Simulation summary

## O-deficient, Sr-doped monoclinic Hf0.5Zr0.5O2 (P21/c), 6.25% of cation sites holding Sr and 3.12% of O sites empty for charge neutrality, clamped to the polar phase's (001) plane at +2% biaxial strain, in its own lowest orientation, one quasi-random Hf15Zr15Sr2O62 cell
HSE06 on r2SCAN+rVV10 geometries results
remark: not checked against measurements
offset of the highest occupied level from that of the polar Pca2_1 film, aligned at the anions: 0.04 eV
ΔE_CBM vs polar Pca21 film (anion alignment): 0.32 eV

## t-phase (P42/nmc) ZrO2 with an uncompensated O-vacancy concentration of 3.12% of O sites, clamped to the polar phase's (111) plane at 0% biaxial strain, in its own lowest orientation, Zr32O62 cell
HSE06 on r2SCAN+rVV10 geometries results
remark: not checked against measurements
offset of the highest occupied level from that of the polar Pca2_1 film, aligned at the anions: 0.49 eV
ΔE_CBM vs polar Pca21 film (anion alignment): 0.17 eV

## Ba:HfO2 in the antipolar Pbca phase, 6.25 cation% Ba, with compensating V_O on 3.12% of O sites, clamped to the polar phase's (111) plane at 0% biaxial strain, in its own lowest orientation, one quasi-random Hf30Ba2O62 cell
HSE06 on r2SCAN+rVV10 geometries results
remark: not checked against measurements
offset of the highest occupied level from that of the polar Pca2_1 film, aligned at the anions: -0.10 eV
ΔE_CBM vs polar Pca21 film (anion alignment): 0.20 eV

## antipolar orthorhombic (Pbca) Hf0.5Zr0.5O2 doped with 6.25 cat.% Ce, clamped to the polar phase's (001) plane at +3% biaxial strain, in its own lowest orientation, one quasi-random Hf15Zr15Ce2O64 cell
HSE06 on r2SCAN+rVV10 geometries results
remark: not checked against measurements
offset of the highest occupied level from that of the polar Pca2_1 film, aligned at the anions: -0.07 eV
ΔE_CBM vs polar Pca21 film (anion alignment): 0.08 eV

## HfO2:In (Pca2₁, 6.25% cation-site substitution, 1.56% of O sites vacant for charge balance), clamped to the polar phase's (001) plane at 0% biaxial strain, in its own lowest orientation, one quasi-random Hf30In2O63 cell
HSE06 on r2SCAN+rVV10 geometries results
remark: not checked against measurements
offset of the highest occupied level from that of the polar Pca2_1 film, aligned at the anions: 0.00 eV
ΔE_CBM vs polar Pca21 film (anion alignment): 0.00 eV

## N-doped antipolar Pbca HfO2 (3.12% of anion sites) with charge-compensating vacancies on 1.56% of the O sites, clamped to the polar phase's (111) plane at -2% biaxial strain, in its own lowest orientation, Hf32O61N2 cell
HSE06 on r2SCAN+rVV10 geometries results
remark: not checked against measurements
offset of the highest occupied level from that of the polar Pca2_1 film, aligned at the anions: 0.11 eV
ΔE_CBM vs polar Pca21 film (anion alignment): -0.14 eV